Calculated properties

Na$_2$RbTe$_2$ in P2$_1$/m | r2SCAN+rVV10 | Rb 4p PDOS per atom integrated over occupied states 6.0 | centre of gravity of the occupied Rb 4p states with respect to the Fermi energy -12.60 eV | Te 5s PDOS per atom integrated over occupied states 1.8 | centre of gravity of the occupied Te 5s states with respect to the Fermi energy -10.95 eV | Te 5p PDOS per atom integrated over occupied states 5.0 | centre of gravity of the occupied Te 5p states with respect to the Fermi energy -2.44 eV
Y5PtTe4 in I4/mmm | r2SCAN+rVV10 | Te 5p PDOS per atom integrated over occupied states 4.5 | centre of gravity of the occupied Te 5p states with respect to the Fermi energy -4.19 eV
GaNa$_2$F$_5$ in Cmcm | DFT (r2SCAN) | Ga 4s PDOS per atom integrated over occupied states 0.4 | normalized first moment of the occupied Ga 4s projected density of states about the VBM -4.65 eV | Ga 4p PDOS per atom integrated over occupied states 0.6 | normalized first moment of the occupied Ga 4p projected density of states about the VBM -2.54 eV | F 2p PDOS per atom integrated over occupied states 5.7 | normalized first moment of the occupied F 2p projected density of states about the VBM -1.15 eV
AlCuNi in Pnma | DFT (r2SCAN) | Ni 3d PDOS per atom integrated over occupied states 9.0 | centre of gravity of the occupied Ni 3d states with respect to the Fermi energy -1.93 eV | Cu 3d PDOS per atom integrated over occupied states 9.7 | centre of gravity of the occupied Cu 3d states with respect to the Fermi energy -3.62 eV | Al 3p PDOS per atom integrated over occupied states 2.6 | centre of gravity of the occupied Al 3p states with respect to the Fermi energy -4.27 eV